MgZnTe2 (P-4m2), +0.5% biaxial strain in the (100) plane by PBEsol on HSE06 bands + spin-orbit coupling => directionally averaged electron mobility at 300 K 595.5 cm2/V·s, electron mobility μn (avg. in strained plane, T = 300 K) 597.8 cm2/V·s, electron mobility perpendicular to the strained plane at 300 K 590.9 cm2/V·s, directionally averaged hole mobility at 300 K 65.19 cm2/V·s, hole mobility at 300 K averaged over directions in the strained plane 51.02 cm2/V·s, hole mobility perpendicular to the strained plane at 300 K 93.54 cm2/V·s
ordered AlP0.5As0.5 (P3m1) by PBEsol on HSE06 bands + spin-orbit coupling => directionally averaged electron mobility at 300 K 224.2 cm2/V·s, electron mobility perpendicular to the c axis at 300 K 279.2 cm2/V·s, c-axis component of the electron mobility tensor at 300 K 114.0 cm2/V·s, electron mobility along the stress direction at 300 K 114.0 cm2/V·s, μn (⊥ stress, avg., 300 K) 279.2 cm2/V·s, directionally averaged hole mobility at 300 K 249.2 cm2/V·s
ordered Sr0.25Ca0.75S (Cmmm) by PBEsol on HSE06 bands + spin-orbit coupling => directionally averaged electron mobility at 300 K 62.03 cm2/V·s
MgTe2 (Pnnm) by PBEsol on HSE06 bands + spin-orbit coupling => directionally averaged electron mobility at 300 K 74.86 cm2/V·s, directionally averaged hole mobility at 300 K 75.84 cm2/V·s
CaZrN2 (R-3m) by PBEsol on HSE06 bands + spin-orbit coupling (remark: doubtful) => directionally averaged electron mobility at 300 K 315.5 cm2/V·s, electron mobility perpendicular to the c axis at 300 K 322.9 cm2/V·s, c-axis component of the electron mobility tensor at 300 K 300.6 cm2/V·s, directionally averaged hole mobility at 300 K 158.7 cm2/V·s, hole mobility within the (001) plane at 300 K 189.7 cm2/V·s, c-axis hole mobility at 300 K 96.76 cm2/V·s
BeZnTe2 (R3m), under biaxial strain of +1.2% in the (0001) plane by PBEsol on HSE06 bands + spin-orbit coupling => directionally averaged electron mobility at 300 K 166.9 cm2/V·s, electron mobility μn (avg. in strained plane, T = 300 K) 148.3 cm2/V·s, electron mobility perpendicular to the strained plane at 300 K 204.1 cm2/V·s, directionally averaged hole mobility at 300 K 198.9 cm2/V·s, hole mobility at 300 K averaged over directions in the strained plane 234.1 cm2/V·s, hole mobility perpendicular to the strained plane at 300 K 128.6 cm2/V·s
Si4C3Ge (I-42m) by PBEsol on HSE06 bands + spin-orbit coupling => directionally averaged electron mobility at 300 K 2494 cm2/V·s, electron mobility perpendicular to the c axis at 300 K 2776 cm2/V·s, c-axis component of the electron mobility tensor at 300 K 1930 cm2/V·s, directionally averaged hole mobility at 300 K 200.3 cm2/V·s, hole mobility within the (001) plane at 300 K 225.8 cm2/V·s, c-axis hole mobility at 300 K 149.2 cm2/V·s
Mg2PbS3 (P-3m1) by PBEsol on HSE06 bands + spin-orbit coupling => directionally averaged electron mobility at 300 K 51.27 cm2/V·s, electron mobility perpendicular to the c axis at 300 K 39.71 cm2/V·s, c-axis component of the electron mobility tensor at 300 K 74.39 cm2/V·s, directionally averaged hole mobility at 300 K 68.28 cm2/V·s, hole mobility within the (001) plane at 300 K 41.13 cm2/V·s, c-axis hole mobility at 300 K 122.6 cm2/V·s
ordered In0.25Ga0.25Al0.5N (I-4) by PBEsol on HSE06 bands + spin-orbit coupling => directionally averaged electron mobility at 300 K 796.8 cm2/V·s, electron mobility perpendicular to the c axis at 300 K 830.8 cm2/V·s, c-axis component of the electron mobility tensor at 300 K 728.7 cm2/V·s, electron mobility μn (avg. in strained plane, T = 300 K) 830.8 cm2/V·s, electron mobility perpendicular to the strained plane at 300 K 728.7 cm2/V·s, directionally averaged hole mobility at 300 K 25.38 cm2/V·s
2H-WSe2 (P63/mmc) by PBEsol on HSE06 bands + spin-orbit coupling (remark: doubtful) => directionally averaged electron mobility at 300 K 202.9 cm2/V·s, electron mobility perpendicular to the c axis at 300 K 200.4 cm2/V·s, c-axis component of the electron mobility tensor at 300 K 207.8 cm2/V·s; vs lab value: electron mobility = 100 cm²/(V s), electron mobility = 100 cm²/(V s) (layered dichalcogenide, in the basal plane, approximate)
AlSi2HS (P3m1) by PBEsol on HSE06 bands + spin-orbit coupling (remark: doubtful) => directionally averaged electron mobility at 300 K 50.57 cm2/V·s, electron mobility perpendicular to the c axis at 300 K 68.16 cm2/V·s
Na3LiSe2 (P-4m2) by PBEsol on HSE06 bands + spin-orbit coupling => directionally averaged electron mobility at 300 K 80.84 cm2/V·s, electron mobility perpendicular to the c axis at 300 K 78.87 cm2/V·s, c-axis component of the electron mobility tensor at 300 K 84.80 cm2/V·s